First-principles data

Compound, System, Functional, Remark, Result
the reaction RuCp2(g) + 10 NH3(g) → Ru(s) + 10 HCN(g) + 15 H2(g), -, ωB97M-V with measured sublimation enthalpies, this method missed its lab check, reaction enthalpy at 298 K 17.14 eV
"free-standing α-Al2O3(01-12) thin film (corundum, R-3c, 3 cation layers)", "Miller indices referred to a 4.8 × 4.8 × 13.0 Å cell, clean surface", r²SCAN+rVV10, not checked against measurements, average bond length d_avg in cation layer 1 counted from the side where the vacuum level is higher 1.782 Å; average bond length d_avg in cation layer 2 counted from the side where the vacuum level is higher 1.897 Å; average bond length d_avg in cation layer 3 counted from the side where the vacuum level is higher 1.848 Å